Calculated properties

revPBE+SOC run on HfSiTa (No. 62) finished: D(E) averaged from about 0.4 eV below to about 0.4 eV above EF = 0.522 states/eV per atom
revPBE run on MoO9Te2 (No. 123) finished: D(E) averaged from about 0.4 eV below to about 0.4 eV above EF = 0.181 states/eV per atom
DFT-PBE run on K3Re2OBr10 (I4/mmm) (remark: doubtful: the average over energy may be far from the value at the Fermi level itself, and can even change the other way) finished: D(E) averaged from about 0.4 eV below to about 0.4 eV above EF = 0.336 states/eV per atom, spin polarization around the Fermi energy = -36.98 %
DFT (LDA) run on C2Ge4PbSi5 (No. 8), +1% biaxial strain in the (001) plane finished: D(E) averaged from about 0.4 eV below to about 0.4 eV above EF = 0.116 states/eV per atom
DFT-PBE run on TiAlNb5Ru7 (Amm2), +1% uniaxial strain along [010] (remark: doubtful: the average over energy may be far from the value at the Fermi level itself, and can even change the other way) finished: D(E) averaged from about 0.4 eV below to about 0.4 eV above EF = 0.753 states/eV per atom
DFT-PBE run on Ge3Ni6Si3Ta (No. 187) (remark: doubtful: the average over energy may be far from the value at the Fermi level itself, and can even change the other way) finished: D(E) averaged from about 0.4 eV below to about 0.4 eV above EF = 0.534 states/eV per atom
DFT (LDA) run on Cu6MgO7 (No. 12) finished: D(E) averaged from about 0.4 eV below to about 0.4 eV above EF = 0.663 states/eV per atom, highest spin magnetic moment among all atomic sites = 0.000 μ_B
DFT (LDA) run on δ-molybdenum mononitride (No. 186), +0.75% biaxial strain in the (0001) plane finished: D(E) averaged from about 0.4 eV below to about 0.4 eV above EF = 0.389 states/eV per atom, E(ε) − E(0) = 2.205 meV per atom, average in-plane stress (tensile positive) = 4.919 GPa
DFT-PBEsol run on C3Nb3SiTa (No. 156), on the lattice of Nb3VC3Si finished: D(E) averaged from about 0.4 eV below to about 0.4 eV above EF = 0.422 states/eV per atom
rev-vdW-DF2 run on Al6Cu2NiRu3 (No. 65), -1.2% uniaxial strain along [010] finished: D(E) averaged from about 0.4 eV below to about 0.4 eV above EF = 0.296 states/eV per atom
PW91 run on beta-AuMn finished: D(E) averaged from about 0.4 eV below to about 0.4 eV above EF = 0.559 states/eV per atom, highest spin magnetic moment among all atomic sites = 4.139 μ_B; vs observed: AuMn (phase not stated): ordered moment 4.6 μB (for Mn, neutron diffraction)
rev-vdW-DF2 run on B3Co4 (No. 15) (remark: doubtful: the average over energy may be far from the value at the Fermi level itself, and can even change the other way) finished: D(E) averaged from about 0.4 eV below to about 0.4 eV above EF = 0.929 states/eV per atom
DFT (LDA) run on Hf3O8W (No. 21) (remark: doubtful: a missing or small moment may come from starting with too little spin, or none) finished: D(E) averaged from about 0.4 eV below to about 0.4 eV above EF = 0.545 states/eV per atom
DFT-PBE run on K2Pb2Se5 (C2/c), on the lattice of K2Sn2Se5 finished: D(E) averaged from about 0.4 eV below to about 0.4 eV above EF = 0.240 states/eV per atom
DFT-PBE run on MoNbSi8W2 (No. 10) finished: D(E) averaged from about 0.4 eV below to about 0.4 eV above EF = 0.208 states/eV per atom
LAK run on N6NbTa4V (No. 174) finished: D(E) averaged from about 0.4 eV below to about 0.4 eV above EF = 0.148 states/eV per atom